Cs2KYNb2O8 (No. 156) was studied in r2SCAN (remark: doubtful: the cell and its end members may not have kept one structure), where its energy of mixing from K3YNb2O8 and Cs3YNb2O8 in the P-3m1 structure equals 1.182 meV/atom.